Calculated properties

* ReCs2Cl6 (space group #225), neutral Re vacancy, 36-atom simulation cell, with respect to the elemental phases: r2SCAN meta-GGA defect formation energy 8.23 eV
* GaScIn2O6 (space group #146), Ga-site Cd, 1/4 substitution: DFT-LDA net spin moment of the cell 1 μB, largest spin moment on one atom 0.129 μB
* CuPt-type In0.5Al0.5P, P-site Ge (next to 3 Al and 1 In), 1/14 substitution: GGA-PBEsol substitution energy 1.92 eV
* orthorhombic PtSi: optB88-vdW density of states within about 0.4 eV of the Fermi level 0.236 states/eV per atom
* ScSe, (001)-oriented film, thickness ≈ 8 Å, In substituted for the outermost Sc: GGA-PBEsol mean distance to the nearest neighbour 2.731 Å, height between the outermost atoms 7.204 Å, distance from a replaced site to the nearest atom of the rest of the film 2.856 Å
* ordered Zr0.5Ti0.5WN (space group #38), (010) surface plane, film thickness 10.6 Å: GGA-PBE (remark: doubtful: the cells may differ in a second way, such as a distortion that only some of them made, so their differences needn't come from the stated change) work function 4.23 eV
* SnLi2N2 (space group #164): GGA-PBEsol (remark: doubtful: it includes the strain energy of another functional's geometry) energy of formation -0.34 eV per atom
* GaTa4Se8 (space group F-43m), Nb substituting for Ta, 25% Nb: r2SCAN meta-GGA (remark: doubtful) density of states within about 0.4 eV of the Fermi level 0.369 states/eV per atom
* CoIrSi2, (001)-oriented film, ca. 9 Å thick: GGA-PBE calculated band gap 0.00 eV
* Ga5InTe6 (space group #8), 2D slab, 2L: DFT-LDA electron affinity 3.77 eV
* ordered Ge0.5Si0.5O2 (space group #4), (001) surface plane, film thickness 14.1 Å: PET-OMat-S (machine-learned potential) surface energy 1.41 J/m²
* TaTiSi4 (space group #38), (010) surface plane, film thickness 5.3 Å: GGA-PBEsol work function 4.67 eV
* B3 ZnO, (110) surface plane, film thickness 9.7 Å: PBEsol+D3 ionization potential 5.89 eV [lab value: ZnO (P63mc): ionisation energy = 8 eV (approximate)]
* Ga3PAs2 (space group #31), (100) surface plane, film thickness 5.9 Å: HSE06@PBE calculated smallest direct gap 1.406 eV
* theta-Al2O3: DFT-LDA (remark: doubtful: it includes the strain energy of another functional's geometry) energy of formation -3.42 eV per atom [lab value: Al2O3 (ϱ): formation enthalpy = -391 kcal/mol, or -3.39 eV/atom (298 K)]
* ordered Mg0.5Zn0.5O (space group #12), (010) surface plane, film thickness 7.5 Å: vdW-DF-cx ionization potential 4.44 eV
* ZrSi5N8 (space group I-4), neutral N vacancy (next to 2 Si), 28-atom cell, from the pure elements: SevenNet-l3i5 (machine-learned potential) defect formation energy 3.34 eV
* Li4NH (space group #88): GGA-PBEsol calculated smallest direct gap 2.299 eV
* YTaBr7Cl (space group P1): SevenNet-l3i5+D3(BJ) (machine-learned potential) shear modulus (Hill average) 5.36 GPa, Young's modulus (Hill average) 14.03 GPa, highest zone-centre vibration of the computed cell 295.5 cm⁻¹, energy of mixing from YTaCl8 and YTaBr8 in the P2 structure -2.458 meV/atom, Poisson's ratio (Hill average) 0.308
* HfTi3Si8 (space group C222), neutral Ti-on-Si antisite (next to 2 Hf, 9 Si and 3 Ti), 36-atom cell, from the pure elements: r2SCAN meta-GGA defect formation energy 1.15 eV
* rock-salt PbS, (001) surface plane, film thickness 11.7 Å: HSE06@PBE electron affinity 3.02 eV [lab value: PbS (Fm-3m): electron affinity = 4.6 eV (300 K)]
* ordered W0.5Mo0.5O3 (space group #6): vdW-DF-C09 (remark: doubtful) mean electron mass 0.72 electron masses
* GaAlInAs3 (space group #20): AM05 calculated band gap 0.55 eV
* Hf3Se5S, Te substituting for S in a sheet, 1 in 4: GGA-PBEsol ionization potential 5.47 eV